free-standing Hf$_{0.5}$Zr$_{0.5}$O$_{2}$ slab (parent phase: monoclinic P21/c, orientation: (110), cation layers: 16), alternating Hf/Zr atomic layers, clean surfaces / r2SCAN+rVV10 (remark: not checked against measurements) / mean bond length of O bound to 2 cations (at the face with the higher vacuum level): 1.98 Å / mean Bader charge of O bound to 2 cations (at the face with the higher vacuum level): -1.25 e / mean bond length of O bound to 3 cations (at the face with the higher vacuum level): 2.11 Å / mean Bader charge of O bound to 3 cations (at the face with the higher vacuum level): -1.31 e
vacuum-separated HfO$_{2}$ (101) slab containing 5 cation planes and constructed from the tetragonal structure (space group P42/nmc), clean surfaces, biaxial strain ε = +1.5%, indices of the 3.6 × 3.6 × 5.2 Å bulk cell / r2SCAN+rVV10 (remark: not checked against measurements; it may have no barrier to the lower form; only metastable) / mean bond length of O bound to 2 cations (at the surface): 2.02 Å / mean Bader charge of O bound to 2 cations (at the surface): -1.28 e / mean bond length of O bound to 3 cations (at the surface): 2.15 Å / mean Bader charge of O bound to 3 cations (at the surface): -1.34 e / mean bond length of O bound to 4 cations (at the surface): 2.22 Å / mean Bader charge of O bound to 4 cations (at the surface): -1.34 e
a free-standing (001) film of 5 cation layers cut from antipolar orthorhombic (Pbca) ZrO2, indexed on a 10.1 × 5.3 × 5.1 Å cell, bare / r2SCAN+rVV10 (remark: not checked against measurements) / mean bond length of O bound to 2 cations (at the surface): 2.00 Å / mean Bader charge of O bound to 2 cations (at the surface): -1.26 e / mean bond length of O bound to 3 cations (at the surface): 2.13 Å / mean Bader charge of O bound to 3 cations (at the surface): -1.33 e / mean bond length of O bound to 4 cations (at the surface): 2.25 Å / mean Bader charge of O bound to 4 cations (at the surface): -1.36 e